First-principles data

- alpha-aluminium oxide (space group R-3c, No. 167), Ag(Al) center, charge +1, spin 1/2, about C1 symmetry, nucleus: Ag with 6 O at 1.96 to 2.12 Å, part of the defect and with the most spin: r²SCAN on HSE06 geometries (remark: transition-metal guests' couplings missed their lab check; the orbital term is left out, and may be large) axial ¹⁰⁷Ag hyperfine coupling b (A∥ = a + 2b) -23.2 MHz
- amorphous Ga-Zn-O with Ga:Zn = 5:1, Zn atom (bonded to 3 O and 1 H; to 4 O without the defect; 1.79 Å from the defect) at an O vacancy with one H 2.2 Å away (charge -1; as H on metal; the missing O was bonded to 2 Ga and 1 Zn; the metals nearest to the vacant site are Ga at 1.6 Å, Ga at 1.7 Å, Zn at 2.4 Å, Ga at 3.0 Å and Ga at 3.1 Å): r2SCAN (remark: such values missed their lab check; a learned potential made the glass; metals trap two of the electrons) quadrupole coupling C_Q of ⁶⁷Zn -24.7 MHz, field-gradient asymmetry η 0.63
- titanium monocarbide (space group Fm-3m, No. 225), migration of the F interstitial, stable configuration: substitutional F on the C sublattice plus the ejected C atom: PBEsol on rescaled r²SCAN geometries (remark: not checked against measurements; a lower path may have been missed) migration barrier for diffusion in three dimensions (without zero-point energy) 4.34 eV, migration barrier for diffusion in three dimensions (with zero-point energy from r2SCAN) 4.34 eV
- reaction ScCp2Cl* → Sc(cyclo[CCHCHCHCH])CpCl* + H* on Sc/Si-terminated ScSi(010) (axes c < a < b): optB88-vdW//rev-vdW-DF2 (remark: the same calculation in rev-vdW-DF2 missed its lab check) activation barrier from the adsorbed reactant 0.66 eV, energy of the transition state relative to the gas-phase reactant -1.92 eV